Computed values

Ca2LaRh (Cmcm), (110) surface, 11.2 Å film
functional: HSE06
remark: doubtful: it includes the strain energy of another functional's geometry
surface energy: 0.77 J/m2

Y-Mn-Ga compound Y₂MnGa₃ (P6₃/mmc), (101̄0) surface, 9.5 Å thick film
functional: r2SCAN
surface energy: 1.13 J/m2

MnCaOS (Cmc2₁), (100) surface, 5.6 Å thick film
functional: PBEsol
remark: not the ground state
surface energy: 0.87 J/m2

tantalum niobium oxide (TaNb₂O₆) (P4₂/mnm), (001) surface, 13.1 Å thick film
functional: HSE06
remark: doubtful: it includes the strain energy of another functional's geometry
surface energy: 1.20 J/m2

CsIO₃ (caesium iodate) (Pmn2₁), (110) surface, 15.0 Å thick film
functional: HSE06
surface energy: 0.19 J/m2

Mg-Sc-Ru compound MgSc₃Ru₂ (P4/mmm), (110) surface, 9.1 Å thick film
functional: r2SCAN+D3(BJ)-ATM
surface energy: 1.88 J/m2

La-Ir compound La₅Ir₂ (C2/c), (001) surface, 10.9 Å thick film
functional: MS1
remark: doubtful: it includes the strain energy of another functional's geometry
surface energy: 0.92 J/m2

Ti-In compound Ti₃In (Pm3̄m), (111) surface, 9.5 Å thick film
functional: r2SCAN+SOC
surface energy: 1.75 J/m2

Cr8N (P42/mnm), (100) surface, 8.2 Å film
functional: HSE12
remark: doubtful: it includes the strain energy of another functional's geometry
surface energy: 3.54 J/m2

Ta-W-Mo compound Ta₃W₂Mo₂ (P1̄), (010) surface, 17.9 Å thick film
functional: vdW-DF3-opt1
remark: doubtful: it includes the strain energy of another functional's geometry
surface energy: 3.52 J/m2

Ti-Zn-Sn compound Ti₂ZnSn (I4/mmm), (100) surface, 4.0 Å thick film
functional: r2SCAN+D3(BJ)
surface energy: 1.80 J/m2

Mn-Au-Al compound Mn₂Au₃Al (P4mm), (110) surface, 9.5 Å thick film
functional: r2SCAN
surface energy: 0.88 J/m2

Ca-Zr-Zn compound CaZr₄Zn₅ (P4/mmm), (101) surface, 9.9 Å thick film
functional: vdW-DF-C09
surface energy: 2.09 J/m2

Nb-Ni compound Nb₈Ni (I4/mmm), (100) surface, 9.6 Å thick film
functional: r2SCAN+rVV10
surface energy: 2.90 J/m2

lanthanum copper oxide (La₃CuO₆) (P2/m), (110) surface, 9.5 Å thick film
functional: MACE-MPA-0+D3(BJ) (machine-learned potential)
surface energy: 0.93 J/m2

iridium rhodium zinc silicide (IrRhZnSi) (F4̄3m), (110) surface, 4.2 Å thick film
functional: PET-MAD-S 1.6 (machine-learned potential)
surface energy: 1.65 J/m2

cadmium zinc telluride (Cd₂ZnTe₃) (Cc), (010) surface, 13.5 Å thick film
functional: vdW-DF2
remark: doubtful: it includes the strain energy of another functional's geometry
surface energy: 0.26 J/m2

Zr4NiP (P4/mcc), (101) surface, 8.1 Å film
functional: SevenNet-l3i5 (machine-learned potential)
surface energy: 1.27 J/m2

Ba4AgIn (P4/mmm), (101) surface, 7.9 Å film
functional: rev-vdW-DF2
remark: doubtful: it includes the strain energy of another functional's geometry
surface energy: 0.44 J/m2

double perovskite ReLa₂LiO₆, (010) surface, 11.3 Å thick film
functional: r2SCAN+rVV10
remark: doubtful: it includes the strain energy of another functional's geometry
surface energy: 1.39 J/m2

Pd₈SbP₂ (C2/m), (100) surface, 10.6 Å thick film
functional: PET-OMAD-S (machine-learned potential)
surface energy: 1.23 J/m2

Ru-Pd-Ga compound RuPdGa₂ (P4/mmm), (110) surface, 4.3 Å thick film
functional: LDA
remark: doubtful: it includes the strain energy of another functional's geometry
surface energy: 1.92 J/m2

Lu-Au-In compound LuAuIn (P6̄2m), (101̄0) surface, 6.7 Å thick film
functional: HSE06
remark: doubtful: it includes the strain energy of another functional's geometry
surface energy: 1.37 J/m2

strontium nickel germanide (Sr₂NiGe₂) (C2/m), (010) surface, 6.4 Å thick film
functional: r2SCAN+SOC
remark: doubtful: it includes the strain energy of another functional's geometry
surface energy: 0.94 J/m2

CoPdNi2 (I-4m2), (100) surface, 5.4 Å film
functional: HSE06
remark: doubtful: it includes the strain energy of another functional's geometry
surface energy: 1.36 J/m2

Ag₂Ba₂AsSb (P6̄m2), (112̄0) surface, 7.0 Å thick film
functional: PET-MAD-S 1.6+D3(BJ) (machine-learned potential)
surface energy: 0.92 J/m2

MgZrO₃ (magnesium zirconium trioxide) (R3̄), (112̄0) surface, 5.3 Å thick film
functional: OFR2
remark: doubtful: it includes the strain energy of another functional's geometry
surface energy: 1.20 J/m2

AuBiTe (P213), (001) surface, 10.3 Å film
functional: r2SCAN
surface energy: 0.26 J/m2

Zr3Ti2N5 (Immm), (010) surface, 6.7 Å film
functional: LDA
remark: doubtful: it includes the strain energy of another functional's geometry
surface energy: 1.75 J/m2

Sc-Rh-Pd-Au compound Sc₄RhPd₂Au (R3̄m), (101̄0) surface, 5.3 Å thick film
functional: r2SCAN
surface energy: 1.43 J/m2

Ru-Pt-Ni compound Ru₃Pt₂Ni (P3m1), (112̄0) surface, 5.4 Å thick film
functional: HSE06
remark: doubtful: it includes the strain energy of another functional's geometry
surface energy: 2.71 J/m2

Ca-Pt-Ga compound CaPt₂Ga₂ (I4/mmm), (100) surface, 8.2 Å thick film
functional: LDA
remark: doubtful: it includes the strain energy of another functional's geometry
surface energy: 1.23 J/m2